Simulation summary

crystal; system; theory; remark; barrier to migrate 10 Å from its lowest site [eV]
an extra Nb atom in hydrogenated amorphous silicon nitride (SiN:H) with 20% H; charge 0, mean over cells; DD-PBE0 on r²SCAN geometries; "not checked against measurements; the glass is a bond-switching model; a lower path may be missing"; 3.91
sodium interstitial in amorphous GeSe; q = +1, mean over supercells; r²SCAN+rVV10 on r²SCAN geometries; "not checked against measurements; a learned potential made the glass"; 0.74
an extra Rh atom in hydrogenated amorphous silicon carbonitride (SiCN:H) with 21% H; charge 0, mean over cells; HSE06 on r²SCAN geometries; "not checked against measurements; the glass is a bond-switching model; the guest binds to a flaw of the glass in some cells; a saddle is unconfirmed"; 2.72
an extra La atom in amorphous SiO2 of ordinary density, built by bond switching; charge +1, mean over cells; DD-PBE0 on r²SCAN geometries; "not checked against measurements; the glass is a bond-switching model; a lower path may be missing"; 2.77
V atom inserted into amorphous Si3N4; q = 0, mean over supercells; PBEsol on r²SCAN geometries; "not checked against measurements; a learned potential made the glass; the guest binds to a flaw of the glass in some cells; a lower path may be missing"; 3.31
silver interstitial in amorphous InGaZnO4; q = +2, mean over supercells; r2SCAN; "not checked against measurements; a learned potential made the glass"; 2.36
silver interstitial in amorphous GeSe; q = +1, mean over supercells; r2SCAN; "not checked against measurements; a learned potential made the glass"; 0.55
one excess Ag atom in organosilicate low-k dielectric (SiCOH) with 1/4 of bridges as CH2; q = 0, mean over supercells; HSE06 on r²SCAN geometries; "not checked against measurements; the glass is a bond-switching model"; 0.43
lanthanum interstitial in amorphous CaMgSi2O6; q = +3, mean over supercells; DD-PBE0 on r²SCAN geometries; "not checked against measurements; a learned potential made the glass; a lower path may be missing"; 3.89
manganese interstitial in amorphous HfSiO4; q = 0, mean over supercells; r2SCAN; "not checked against measurements; a learned potential made the glass; a lower path may be missing"; 1.98
single Ag atom inserted into an amorphous SiCN:H network with 21 at.% H; q = +1, mean over supercells; DD-PBE0 on r²SCAN geometries; "not checked against measurements; the glass is a bond-switching model; the guest binds to a flaw of the glass in some cells"; 1.75
germanium interstitial in amorphous In2O3; q = +4, mean over supercells; r²SCAN+rVV10 on r²SCAN geometries; "not checked against measurements; a learned potential made the glass; a lower path may be missing"; 3.05
additional nickel atom in an amorphous SiOCN matrix containing 11% hydrogen; q = 0, mean over supercells; r²SCAN+rVV10 on r²SCAN geometries; "not checked against measurements; the glass is a bond-switching model; a lower path may be missing"; 2.49
zinc interstitial in amorphous GeO2; q = +2, mean over supercells; PBEsol on r²SCAN geometries; "not checked against measurements; a learned potential made the glass"; 1.19
indium interstitial in amorphous HfO2; q = +3, mean over supercells; r²SCAN+rVV10 on r²SCAN geometries; "not checked against measurements; a learned potential made the glass; a lower path may be missing"; 3.77
one W interstitial in carbon-doped oxide (SiCOH) with a methyl-to-Si ratio of 1/3; q = +1, mean over supercells; r²SCAN+rVV10 on r²SCAN geometries; "not checked against measurements; the glass is a bond-switching model; charge or spin leaves the guest in some cells; an electronic state is unsure; a lower path may be missing; a saddle is unconfirmed"; 2.97
iridium interstitial in amorphous Si4O5N2; q = 0, mean over supercells; DD-PBE0 on r²SCAN geometries; "not checked against measurements; a learned potential made the glass"; 3.93
potassium interstitial in amorphous HfO2; q = +1, mean over supercells; r²SCAN+rVV10 on r²SCAN geometries; "not checked against measurements; a learned potential made the glass; a lower path may be missing; may be too low, as a lower state was found"; 4.44
interstitial Ir in organosilicate glass (SiCOH) with a methyl-to-Si ratio of 1; q = +1, mean over supercells; PBEsol on r²SCAN geometries; "not checked against measurements; the glass is a bond-switching model; a saddle is unconfirmed; a lower path may be missing"; 2.60
interstitial Rh atom in borosilicate glass with a B:Si ratio of 4:15; q = +1, mean over supercells; DD-PBE0 on r²SCAN geometries; "not checked against measurements; the glass is a bond-switching model"; 0.50
ruthenium interstitial in amorphous Sc2O3; q = +2, mean over supercells; r2SCAN; "not checked against measurements; a learned potential made the glass; an electronic state is unsure; a lower path may be missing; the glass settles at the lowest site, which raises the barrier"; 3.01
molybdenum interstitial in amorphous Y2O3; q = 0, mean over supercells; DD-PBE0 on r²SCAN geometries; "not checked against measurements; a learned potential made the glass; charge or spin leaves the guest in some cells; a saddle is unconfirmed; may be too low, as a lower state was found; a lower path may be missing"; 4.31
an extra Ca atom in silicon-rich hydrogenated amorphous silicon nitride (SiN:H) with 13% H; charge 0, mean over cells; HSE06 on r²SCAN geometries; "not checked against measurements; the glass is a bond-switching model; charge or spin leaves the guest in some cells; a lower path may be missing"; 2.50
calcium interstitial in amorphous La2O3; q = +2, mean over supercells; PBEsol on r²SCAN geometries; "not checked against measurements; a learned potential made the glass; a lower path may be missing"; 4.05
an extra Ni atom in amorphous Ta2O5; charge +2, mean over cells; r2SCAN; "not checked against measurements; a learned potential made the glass"; 1.51
scandium interstitial in amorphous Si2N2O; q = +1, mean over supercells; r²SCAN+rVV10 on r²SCAN geometries; "not checked against measurements; a learned potential made the glass; a lower path may be missing; the guest binds to a flaw of the glass in some cells; the glass settles at the lowest site, which raises the barrier"; 3.94